Crystal; Functional; Remark; Site-exchange rate per path with a top-layer atom, 250 °C [s⁻¹]; Site-exchange rate per path with a top-layer atom, 400 °C [s⁻¹]
a single W adatom on Cu(110) under 3% of biaxial tension; transition-state theory on r2SCAN+rVV10; "not checked against measurements; the adatom is metastable, as it's lower once it enters or rearranges the surface; functionals disagree on its spin; the prefactor is assumed, and may be tenfold off; only a scale, as the barrier is under 3 kT"; 1.3e+11; 2.4e+11